First-principles data

compound  symmetry  case  functional  remark  substitutional energy [eV]
tetragonal tantalum monoarsenide  I4_1md  Nb on the Ta site, 1 in 18  vdW-DF2  -  -0.37
rhombohedral tetraarsenic triselenide  R-3m  Pb on the As site (3-fold site), 1 in 28  r²SCAN+D3(BJ)  doubtful: it includes the strain energy of another functional's geometry  0.02
rhombohedral MnGa4  R-3m  W on the Mn site, 1 in 6  DFT (PBEsol)  -  0.92
monoclinic ordered Si0.5Ge0.1Sn0.4  C2  Pb on the Si site (site 5 of 5), 1 in 15  HSE06 hybrid DFT  -  0.43
Zr3AlC2 MAX phase  -  Sn on the Zr site (6-fold site), 1 in 18  DFT (PBEsol)  -  5.65
triclinic ordered Hg0.625Zn0.375Te  P1  Cd on the Zn site (site 2 of 3), 1 in 6  TM  doubtful: it includes the strain energy of another functional's geometry  -0.03
indium monoantimonide  -  Pt on the In site, 1 in 16  r2SCAN meta-GGA  doubtful  0.88
trigonal ordered Hf0.5Zr0.5As0.5P0.5  P-3m1  Ta on the Hf site, 1 in 8  optB88-vdW  doubtful: it includes the strain energy of another functional's geometry  1.42
L12 VCo3  -  Ru on the vanadium site, 1 in 8  rev-vdW-DF2  doubtful: it includes the strain energy of another functional's geometry  1.75
trigonal HfNbWC3  P3m1  Sc on the Hf site, 1 in 4  r2SCAN meta-GGA  doubtful: the cells may differ in a second way, such as a distortion that only some of them made, so their differences needn't come from the stated change  -0.30
Ba3Pd4Zn4  I-42m  Au substituting for Zn, 1 in 12  optPBE-vdW  doubtful: it includes the strain energy of another functional's geometry  -0.32
2H-molybdenum(IV) telluride  -  Mn on the Mo site, 1 in 8  r²SCAN+rVV10  -  0.96
IrPtNi2Al4  Cm  Pd substituting for Ni (next to 8 Al, 4 Ir, 1 Ni and 1 Pt), 1 in 8  vdW-DF-C09  doubtful: it includes the strain energy of another functional's geometry  -0.34
Ba2ZnAl2  C2/m  Au substituting for Zn, 1 in 7  HSE06 hybrid DFT  -  -0.94
Cu3Au-type CrPt3  -  Li on the Cr site, 1 in 8  r2SCAN meta-GGA  -  -0.37
CeMo2CSi2  P4/mmm  Al substituting for Si, 1 in 8  r²SCAN+D3(BJ)-ATM  -  0.66
orthorhombic Cs2PdTe2  Pbam  Ga on the Pd site, 1 in 8  r²SCAN+SOC  doubtful: it includes the strain energy of another functional's geometry  1.29
monoclinic Bi2Se3O10  C2/c  Au on the Se site (4-fold site), 1 in 6  r2SCAN meta-GGA  -  6.15
CaIrO3-type magnesium metagermanate  -  Sr on the Mg site, 1 in 6  optB88-vdW  doubtful: it includes the strain energy of another functional's geometry  0.29
Nb  Im-3m  Pd substituting for Nb, 1 in 32  WC  doubtful: it includes the strain energy of another functional's geometry  -0.74
stannite Cu2HgGeS4  I-42m  Bi substituting for Cu, 1 in 8  TM  doubtful: it includes the strain energy of another functional's geometry  2.74
Sb4Te3  R-3m  S substituting for Te (3-fold site), 1 in 12  DFT-LDA  doubtful: it includes the strain energy of another functional's geometry  -0.28
In5AlAs6  Pm  Si substituting for In (site 5 of 5), 1 in 10  r2SCAN meta-GGA  doubtful  1.44
gamma-titanium monoaluminide  P4/mmm  Ba on the Ti site, 1 in 16  DFT (PBEsol)  doubtful  3.79
tetragonal copper cobalt tin selenide  I-42m  Pb on the Cu site, 1 in 8  MACE-MPA-0 (machine-learned potential)  -  0.43
cubic V3Te  Pm-3n  I on the Te site, 1 in 8  MS-B86bl  doubtful: it includes the strain energy of another functional's geometry  2.42
Fe5Si3  P63/mcm  Sb substituting for Fe (15-fold site), 1 in 20  DFT-LDA  doubtful: it includes the strain energy of another functional's geometry  2.53
rhombohedral ordered Cd0.25Zn0.75Te  R3m  Al on the Cd site, 1 in 4  r²SCAN+SOC  doubtful: it includes the strain energy of another functional's geometry  1.19
awaruite (Ni3Fe)  -  Hf on the Fe site, 1 in 8  MACE-MPA-0 (machine-learned potential)  -  -1.05
triclinic K2HZnSbS4  P-1  Ba on the K site (9-fold site), 1 in 8  HSE06 hybrid DFT  doubtful: a missing or small moment may come from starting with too little spin, or none  -0.46
tetragonal iridium  I4/mmm  Nb on a lattice site, 1 in 36  DFT (PBEsol)  -  -2.04
tetragonal platinous sulfide  P4_2/m  Ge on the S site, 1 in 16  r2SCAN meta-GGA  -  1.80